First-principles data

Formula  System  Theory  Remark  Calculated band center of the P s-derived in-gap state above the valence band edge [eV]  Calculated P s gap-state band bottom, measured from the valence-band maximum [eV]  Calculated top of the phosphorus s level in the band gap relative to the valence band maximum [eV]  P s gap-state filling [%]  Percentage of the P s defect level within the gap projected onto P [%]
InGaZnO<sub>4</sub> in the R3m structure with 11.1% P occupancy of the In positions (dopant density 1.4×10²¹ cm⁻³)  crystalline, separate Ga and Zn layers, periodic dopants (q = 0, site sym. m), undoped r2SCAN cell, w/o SOC  TASK on r²SCAN geometries  not checked against measurements; another form is close in energy, and other methods may prefer it  1.27  1.11  1.32  100  35